DFT results

When an O atom (bonded to 3 Ga; 3.01 Å from the defect) at an O vacancy (charge 0; the missing O was bonded to 1 In, 2 Ga and 1 Zn; nearest metals In at 1.2 Å, Ga at 1.7 Å, Ga at 2.3 Å, Zn at 2.6 Å and In at 3.6 Å) in InGaZnO4 (amorphous, quench rate = 270 K/ps) is calculated with LAK on r2SCAN geometries (remark: such values missed their lab check; a learned potential made the glass), the quadrupole coupling C_Q of ¹⁷O is 5.23 MHz. When the reaction SiHOC(CH3)(CHC(CH3)(O))* → SiOC(CH3)(CHC(CH3)(O))* + H* on Cu(111) is calculated with harmonic transition-state theory on optB88-vdW//rev-vdW-DF2 (remark: the same calculation in rev-vdW-DF2 missed its lab check on barriers), the log10 of the forward rate constant in s⁻¹ (200 °C) is 6.8, the log10 of the forward rate constant in s⁻¹ (300 °C) is 8.0, the log10 of the forward rate constant in s⁻¹ (400 °C) is 8.8 and the log10 of the backward rate constant in s⁻¹ (300 °C, per site at unit coverages) is 9.7. When Sr on Sn's site in rutile SnO2 (space group P42/mnm) is calculated with DD-RSH-CAM, the distance from the Sr atom to its nearest neighbour, O (charge -1) is 2.29 Å, the displacement of the Sr atom from the lattice site (charge -1) is 0.11 Å, the distance from the Sr atom to its nearest neighbour, O (charge -2) is 2.29 Å and the displacement of the Sr atom from the lattice site (charge -2) is 0.01 Å. We ran HSE06 ΔSCF on a Si atom (bonded to 3 N at 1.63 to 1.85 Å and 1 O at 1.69 Å; 1.6 Å from the defect's centre; 4.0 Å into the amorphous Si2N2O from the interface) at an N dangling bond (backed by two Si) (charge -1; 4.5 Å into the amorphous Si2N2O from the interface) in a stack of Si2N2O on Si(001) (remark: atoms' shifts narrowly missed their lab check; one small model of the interface; the frozen core made Si's shifts 12% too large in test molecules; includes this model's interface dipole) and found that its core-level Si 2p binding-energy shift (relative to the mean line inside the Si without the defect) is 1.94 eV.